DFT results

Q: What does HSE give for a neutral vacant scandium site (Va_Sc) in orthorhombic YSc2Cu (#63) (32-atom cell)?
A: The density of states within about 0.4 eV of the Fermi level is 0.768 states/eV per atom.

Q: What does r²SCAN give for a neutral vacant selenium site (Va_Se) (site 1 of 4) in monoclinic RbTi5Se8 (#12) (28-atom cell)?
A: The mean outward shift of the defect site's first shell of neighbours is 0.258 Å and the largest shift of a host atom is 0.383 Å.

Q: What does TASK give for a nickel dopant on a gallium site (Ni_Ga) in hexagonal SrGaSi (#187) (1 in 8)?
A: The density of states within about 0.4 eV of the Fermi level is 0.294 states/eV per atom.

Task: estimate the optB88-vdW result for a neutral vacant yttrium site (Va_Y) in cubic MgYCu4 (#216) (24-atom cell).
Answer: density of states within about 0.4 eV of the Fermi level 0.500 states/eV per atom

Task: estimate the r2SCAN+D3(BJ) result for a nanosheet of triclinic Bi3Sb3S2Te7 (#1) (2 layers) (remark: doubtful: two programs disagree under rVV10).
Answer: hole mass (harmonic mean over directions) 1.000 m_e

Task: estimate the GGA-PBEsol result for tetragonal Mn3NiSn8 (#89) (remark: not the ground state).
Answer: formation energy -0.07 eV per atom

Q: What does HSE give for the (100) surface of LiAgSO4 (I-4) (7.6 Å film)?
A: The electron affinity is 3.19 eV.

Task: estimate the HSE result for orthorhombic In3Al2P4As (#44).
Answer: calculated band gap 2.02 eV

Task: estimate the optB88-vdW result for a bromine dopant on a selenium site (Br_Se) in a sheet of Pd2Te2SeS (1 in 4).
Answer: density of states within about 0.4 eV of the Fermi level 0.462 states/eV per atom

Task: estimate the MACE-MPA-0 (machine-learned potential) result for the orthorhombic molybdenum borocarbide(100) surface (#63) (7.7 Å film).
Answer: surface energy 2.98 J/m²

Task: estimate the OFR2 result for a neutral vacant tin site (Va_Sn) in tetragonal YAlSn2 (#123) (32-atom cell, from the pure elements) (remark: doubtful: it includes the strain energy of another functional's geometry).
Answer: formation energy 0.72 eV

Task: estimate the r2SCAN+rVV10 result for the trigonal CsMnInCl6(11-20) surface (#149) (13.1 Å film).
Answer: ionization potential 6.60 eV